First-principles data

The In-vacancy pair (InHf–VO) in monoclinic HfO<sub>2</sub> (most stable geometry for each charge state) was studied in DFT-HSE06 (remark: not checked against measurements), where its (+2/+1) thermodynamic transition level above the valence band edge equals 0.24 eV, its pressure coefficient of the (+2/+1) transition level relative to the valence band maximum equals -6 meV/GPa and its pressure coefficient of the (+2/+1) transition level relative to the conduction band, as depth below the CBM equals 6 meV/GPa.
A carbon–silicon divacancy (VC–VSi) in 4H-SiC in P6<sub>3</sub>mc (most stable geometry for each charge state) was studied in DFT-r2SCAN (remark: the spin is unsure; its two charges lie on unlike sites or axes; not checked against measurements), where its (0/−1) thermodynamic transition level above the valence band edge equals 1.61 eV, its pressure coefficient of the (0/-1) transition level relative to the valence band maximum equals 4 meV/GPa and its pressure coefficient of the (0/-1) transition level relative to the conduction band, as depth below the CBM equals -2 meV/GPa.
Within DD-RSH-CAM, Bi replacing Se (BiSe) in As<sub>2</sub>Se<sub>3</sub> in C2/m (4i site, CN = 3 (As), mean d = 2.58 Å) (remark: spin-orbit coupling matters here, and is left out; this method missed its lab check) is found to have a (+1/−1) thermodynamic transition level above the valence band edge of 0.43 eV and a (+1/−1) thermodynamic transition level below the conduction band edge of 0.51 eV.
Na on Ga's site in GaAl3P4 in P-43m (an ordered alloy) was studied in DD-RSH-CAM, where its (0/−1) thermodynamic transition level above the valence band edge equals 0.74 eV, its (0/−1) thermodynamic transition level below the conduction band edge equals 1.72 eV, its (−1/−2) thermodynamic transition level above the valence band edge equals 1.09 eV and its (−1/−2) thermodynamic transition level below the conduction band edge equals 1.37 eV.
Within HISS, the Ge-vacancy pair (GeSi–VO) in alpha-quartz SiO<sub>2</sub> in P3<sub>2</sub>21 (overall spin moment 0 μB when the defect charge is +2, 1 μB when it is +1) (remark: one charge is never the lowest (negative U); an unsure charge correction; this method missed its lab check) is found to have a (+2/+1) thermodynamic transition level above the valence band edge of 2.96 eV and a (+2/+1) thermodynamic transition level below the conduction band edge of 6.02 eV.
Within DFT-r2SCAN, an As vacancy (VAs) in zinc-blende AlAs in F-43m (overall spin moment 1 μB when the defect charge is +2, 0 μB when it is +1) (remark: one charge is never the lowest (negative U); this method missed its lab check) is found to have a (+2/+1) thermodynamic transition level above the valence band edge of 0.00 eV and a (+2/+1) thermodynamic transition level below the conduction band edge of 1.80 eV.
B on Ga's site next to Ga on As's site in zinc-blende GaAs in F-43m (in its lowest form at each charge) was studied in DFT-r2SCAN (remark: the spin is unsure), where its (0/−1) thermodynamic transition level above the valence band edge equals 0.27 eV, its pressure coefficient of the (0/-1) transition level relative to the valence band maximum equals -16 meV/GPa and its pressure coefficient of the (0/-1) transition level relative to the conduction band, as depth below the CBM equals 127 meV/GPa.
Within DD-RSH-CAM, Si on Cd's site in Mg3CdTe4 in P-43m (an ordered alloy) (remark: spin-orbit coupling matters here, and is left out) is found to have a (+2/+1) thermodynamic transition level above the valence band edge of 1.52 eV, a (+2/+1) thermodynamic transition level below the conduction band edge of 1.83 eV, a (+1/0) thermodynamic transition level above the valence band edge of 1.77 eV, a (+1/0) thermodynamic transition level below the conduction band edge of 1.59 eV, a (0/−1) thermodynamic transition level above the valence band edge of 3.07 eV and a (0/−1) thermodynamic transition level below the conduction band edge of 0.28 eV.
K replacing Ga (KGa) in beta-Ga<sub>2</sub>O<sub>3</sub> (4i site, CN = 6 (O), mean d = 2.00 Å) was studied in DD-RSH-CAM (remark: the host's gap may be too wide), where its (0/−1) thermodynamic transition level above the valence band edge equals 2.61 eV and its (0/−1) thermodynamic transition level below the conduction band edge equals 3.11 eV.
Within HISS, a substitutional Nb atom (NbC) in diamond (C) (overall spin moment 0 μB when the defect charge is +1, 1 μB when it is 0) (remark: this method missed its lab check) is found to have a (+1/0) thermodynamic transition level above the valence band edge of 2.77 eV and a (+1/0) thermodynamic transition level below the conduction band edge of 3.25 eV.
Within rev-vdW-DF2, OH on Se's site in free-standing monolayer WSe2 (2H) under 2% biaxial compression (remark: such values missed their lab check) is found to have a (+1/0) thermodynamic transition level above the valence band edge of 0.93 eV, a (+1/0) thermodynamic transition level below the conduction band edge of 0.61 eV, a vacuum-referenced (+1/0) charge transition level of -4.30 eV, a (0/−1) thermodynamic transition level above the valence band edge of 1.54 eV, a (0/−1) thermodynamic transition level below the conduction band edge of 0.01 eV and a vacuum-referenced (0/-1) charge transition level of -3.70 eV.
Within r2SCAN+rVV10 with HSE06 band edges, Cu on Ge's site in Ge4SeS3 in P-1 (an ordered alloy, on the 2i site with 2 S + 1 Se neighbours at a mean 2.48 Å) (remark: less sure for a partly filled d or f shell; this method missed its lab check) is found to have a (0/−1) thermodynamic transition level above the valence band edge of 0.25 eV and a (0/−1) thermodynamic transition level below the conduction band edge of 1.37 eV.
Within DFT-HSE06, the S-Se pair (SSi–SeSi) in diamond cubic Si (most stable geometry for each charge state) is found to have a (+2/+1) thermodynamic transition level above the valence band edge of 0.77 eV, a pressure coefficient of the (+2/+1) transition level relative to the valence band maximum of -9 meV/GPa and a pressure coefficient of the (+2/+1) transition level relative to the conduction band, as depth below the CBM of -8 meV/GPa.
substitutional As on the W site in freestanding 2H-WS<sub>2</sub> monolayer was studied in DFT-HSE06 (remark: such values missed their lab check), where its (+1/0) thermodynamic transition level above the valence band edge equals 0.17 eV, its (+1/0) thermodynamic transition level below the conduction band edge equals 2.20 eV, its vacuum-referenced (+1/0) charge transition level equals -5.95 eV, its (0/−1) thermodynamic transition level above the valence band edge equals 1.24 eV, its (0/−1) thermodynamic transition level below the conduction band edge equals 1.12 eV and its vacuum-referenced (0/-1) charge transition level equals -4.88 eV.
Vanadium replacing Al in sapphire (Al<sub>2</sub>O<sub>3</sub>) (most stable geometry for each charge state) was studied in DFT-HSE06 (remark: not checked against measurements), where its (0/−1) thermodynamic transition level above the valence band edge equals 5.11 eV, its pressure coefficient of the (0/-1) transition level relative to the valence band maximum equals 18 meV/GPa and its pressure coefficient of the (0/-1) transition level relative to the conduction band, as depth below the CBM equals 33 meV/GPa.
S adatom on freestanding monolayer 1T-ZrS<sub>2</sub> was studied in DFT-HSE06 (remark: one charge is never the lowest in HSE06 (negative U); a charge is only barely stable; such values missed their lab check), where its (−1/−2) thermodynamic transition level above the valence band edge equals 1.78 eV and its (−1/−2) thermodynamic transition level below the conduction band edge equals 0.27 eV.
The Mo interstitial (Mo<sub>i</sub>) in zinc-blende ZnS was studied in r2SCAN with HSE06 band edges (remark: a lower state may be missing; less sure for a partly filled d or f shell; an unsure finite-size correction; the host's gap may be too narrow), where its (+3/+2) thermodynamic transition level above the valence band edge equals 0.87 eV and its (+3/+2) thermodynamic transition level below the conduction band edge equals 2.51 eV.
Within DFT-HSE06, P on Al's site in wurtzite AlN in P63mc (net spin 1 μB at charge +1 and 0 μB at charge 0, in a metastable form at charge 0) (remark: one charge is never the lowest (negative U)) is found to have a (+1/0) thermodynamic transition level above the valence band edge of 3.51 eV and a (+1/0) thermodynamic transition level below the conduction band edge of 2.08 eV.
Within DFT-HSE06, Sb replacing Te (SbTe) in alpha-Bi<sub>2</sub>Te<sub>3</sub> (6c site, 3 Bi and 2 Te neighbors at an average distance of 3.36 Å) (remark: spin-orbit coupling matters here, and is left out; a charge may not be stable; this method missed its lab check) is found to have a (+1/−1) thermodynamic transition level above the valence band edge of 0.11 eV and a (+1/−1) thermodynamic transition level below the conduction band edge of 0.75 eV.
Within DD-r2SCAN, Pt replacing Zr (PtZr) in monoclinic ZrO<sub>2</sub> (overall spin moment 1 μB when the defect charge is +1, 0 μB when it is 0) is found to have a (+1/0) thermodynamic transition level above the valence band edge of 1.23 eV and a (+1/0) thermodynamic transition level below the conduction band edge of 4.78 eV.
Within DD-RSH-CAM, Li on Y's site in YAl3N4 in Cm (an ordered alloy) is found to have a (+2/+1) thermodynamic transition level above the valence band edge of 0.93 eV and a (+2/+1) thermodynamic transition level below the conduction band edge of 3.33 eV.
Within DFT-HSE06, a Ge vacancy (VGe) in quartz-type GeO<sub>2</sub> (total magnetic moment 1 μB for q = -1 and 0 μB for q = -2, metastable configuration at q = -1) (remark: one charge is never the lowest (negative U)) is found to have a (−1/−2) thermodynamic transition level above the valence band edge of 3.34 eV and a (−1/−2) thermodynamic transition level below the conduction band edge of 2.24 eV.
Within DD-r2SCAN, the N-vacancy pair (NO–VO) in rhombohedral LaAlO<sub>3</sub> in R-3c (most stable geometry for each charge state) (remark: its two charges lie on unlike sites or axes; not checked against measurements) is found to have a (+1/0) thermodynamic transition level above the valence band edge of 4.22 eV.
The H interstitial (H<sub>i</sub>) in MgO in Fm-3m (overall spin moment 0 μB when the defect charge is +1, 1 μB when it is 0) was studied in DFT-HSE06 (remark: one charge is never the lowest (negative U)), where its (+1/0) thermodynamic transition level above the valence band edge equals 5.52 eV and its (+1/0) thermodynamic transition level below the conduction band edge equals 1.02 eV.
Within HISS, Sc replacing Hf (ScHf) in HfSiO<sub>4</sub> in I4<sub>1</sub>/amd (overall spin moment 2 μB when the defect charge is +1, 1 μB when it is 0) (remark: the same atoms are lower as another defect; this method missed its lab check) is found to have a (+1/0) thermodynamic transition level above the valence band edge of 0.66 eV and a (+1/0) thermodynamic transition level below the conduction band edge of 7.55 eV.
Within r2SCAN with HSE06 band edges, the Ru interstitial (Ru<sub>i</sub>) in MgZn<sub>3</sub>Se<sub>4</sub> in P-43m (alloy with ordered site occupancies) (remark: a lower state may be missing; less sure for a partly filled d or f shell; the host's gap may be too narrow) is found to have a (+2/+1) thermodynamic transition level above the valence band edge of 1.08 eV, a (+2/+1) thermodynamic transition level below the conduction band edge of 1.56 eV, a (+1/0) thermodynamic transition level above the valence band edge of 1.68 eV and a (+1/0) thermodynamic transition level below the conduction band edge of 0.96 eV.
Within r2SCAN+rVV10, Pd adatom on freestanding monolayer 1T-ZrSe<sub>2</sub> (remark: the carrier is lower when delocalised; such values missed their lab check) is found to have a (+2/0) thermodynamic transition level above the valence band edge of -0.56 eV, a (+2/0) thermodynamic transition level below the conduction band edge of 1.40 eV and a vacuum-referenced (+2/0) charge transition level of -6.55 eV.
Within DFT-HSE06, Rh on Ge's site in Ge4Se3S in P-1 (an ordered alloy, on the 2i site with 1 S + 2 Se neighbours at a mean 2.53 Å) (remark: less sure for a partly filled d or f shell; a lower state may be missing; a charge may not be stable) is found to have a (0/−1) thermodynamic transition level above the valence band edge of 0.86 eV, a (0/−1) thermodynamic transition level below the conduction band edge of 0.60 eV, a (−1/−2) thermodynamic transition level above the valence band edge of 1.08 eV and a (−1/−2) thermodynamic transition level below the conduction band edge of 0.39 eV.
Within DD-RSH-CAM, interstitial Ti in cubic Sc2O3 in Ia-3 (remark: a lower state may be missing; less sure for a partly filled d or f shell; a charge may not be stable; the host's gap may be too wide; this method missed its lab check) is found to have a (+1/0) thermodynamic transition level above the valence band edge of 6.46 eV, a (+1/0) thermodynamic transition level below the conduction band edge of 0.82 eV, a (0/−1) thermodynamic transition level above the valence band edge of 6.60 eV, a (0/−1) thermodynamic transition level below the conduction band edge of 0.68 eV, a (−1/−2) thermodynamic transition level above the valence band edge of 6.81 eV and a (−1/−2) thermodynamic transition level below the conduction band edge of 0.47 eV.
Within r2SCAN+rVV10 on r2SCAN geometries, interstitial Ge in a-C:H (36 at.% H) (lowest-energy site per supercell, averaged over supercells) (remark: not checked against measurements; the glass is a bond-switching model; charge or spin leaves the guest in some cells; inside a band) is found to have a (+1/0) thermodynamic transition level above the valence band edge of -0.33 eV.
Within DFT-HSE06, vanadium replacing Ga in zinc-blende GaSb (remark: an unsure finite-size correction; spin-orbit coupling matters here, and is left out; less sure for a partly filled d or f shell; this method missed its lab check) is found to have a (0/−1) thermodynamic transition level above the valence band edge of 0.61 eV and a (0/−1) thermodynamic transition level below the conduction band edge of 0.27 eV.
Sc on Pb's site in tetragonal PbTiO3 in P4mm was studied in r2SCAN with HSE06 band edges + a polaron self-interaction correction (remark: less sure for a partly filled d or f shell; the host's gap is unsure; this method missed its lab check), where its (+1/0) thermodynamic transition level above the valence band edge equals 2.97 eV and its (+1/0) thermodynamic transition level below the conduction band edge equals 0.09 eV.